We ran G0W0 from r2SCAN, before the exciton on LiAl2O2N in Cmc21 and found that its calculated fundamental gap from G0W0 without electron–hole interaction is 6.93 eV.
When FeW4N70F in P1 is calculated with r2SCAN+rVV10, the maximum on-site magnetic moment is 3.45 Bohr magnetons, the magnetization is 0.00 T and the energy change from FM to the most stable non-FM ordering is -6 meV per magnetic atom.